[r²SCAN] α-RbN3 (I4/mcm): EFG tensor eigenvalue Vzz for Rb = 0.26 ×10²¹ V/m², electric field gradient asymmetry η at the rubidium nucleus = 0.00, Rb quadrupolar coupling constant CQ (absolute value) = 0.848 MHz, highest nuclear quadrupole resonance frequency of rubidium = 0.424 MHz
[r²SCAN] Mg1 Sn3 Sr1 (I-4m2): average QTAIM charge of Sr = 1.41 e, average QTAIM charge of Mg = 1.50 e, average QTAIM charge of Sn = -0.97 e